Calculated properties

- an O vacancy in amorphous In-Zn oxide (In:Zn = 2:1), 168-atom sample no. 8, Fermi level at the conduction band minimum, against ½O2: HISS (remark: a learned potential made the glass; not checked against measurements; the highest saddle's energy is only estimated; corrected for the glass's own relaxation) lowest formation energy plus long-range migration barrier (charge +2) 3.70 eV
- oxygen vacancy in amorphous In–Ga–O (In:Ga = 3:1), 180-atom sample no. 6, Fermi level at the conduction band minimum, against ½O2: HSE06 (relaxed in HSE06) (remark: a learned potential made the glass; not checked against measurements; corrected for the glass's own relaxation) lowest formation energy plus long-range migration barrier (charge +2) 2.79 eV
- H_i in a-In-Ga-Zn-O (In:Ga:Zn = 1:3:2), 168-atom sample no. 4, Fermi level at the conduction band minimum, against ½H2: DD-PBE0 (remark: a learned potential made the glass; the activation energy is too high, to judge by measurements) lowest formation energy plus long-range migration barrier (charge +1) 1.05 eV
- interstitial H in amorphous In-Ga-Zn oxide (In:Ga:Zn = 10:1:1), 177-atom sample no. 2, Fermi level at the conduction band minimum, against ½H2: HSE06 (relaxed in HSE06) (remark: a learned potential made the glass; the activation energy is too high, to judge by measurements) lowest formation energy plus long-range migration barrier (charge +1) -0.03 eV
- interstitial H in amorphous In-Zn-O with an In/Zn atomic ratio of 5/1, 174-atom sample no. 7, Fermi level at the conduction band minimum, against ½H2: r2SCAN (remark: a learned potential made the glass; the activation energy is too high, to judge by measurements) lowest formation energy plus long-range migration barrier (charge +1) -0.44 eV
- H_i in a-In-Ga-Zn-O (In:Ga:Zn = 3:1:1), 168-atom sample no. 6, Fermi level at the conduction band minimum, against ½H2: HISS (remark: a learned potential made the glass; the activation energy is too high, to judge by measurements) lowest formation energy plus long-range migration barrier (charge +1) 0.49 eV
- vacant O site in amorphous In–Ga–Zn oxide (In:Ga:Zn = 2:1:2), 161-atom sample no. 2, Fermi level at the conduction band minimum, against ½O2: HISS (remark: a learned potential made the glass; not checked against measurements) lowest formation energy plus long-range migration barrier (charge +2) 4.20 eV
- oxygen vacancy in amorphous In–Zn–O (In:Zn = 1:1), 162-atom sample no. 4, Fermi level at the conduction band minimum, against ½O2: r2SCAN (remark: a learned potential made the glass; not checked against measurements) lowest formation energy plus long-range migration barrier (charge +2) 2.66 eV